First-principles data

crystal	space group	system	method	calculated bandgap [eV]
MnAu2Ag6	P-1	-2% uniaxial strain along [100]	DFT-HSE06	0.0
Na₂BaGeSSe₃	Cm, #8	-1% biaxial strain in the (001) plane	DFT-HSE06	2.8